amorphous Al82Ti18 oxide by r2SCAN meta-GGA (remark: a learned potential made the glass) → dielectric constant κ (static) 11.2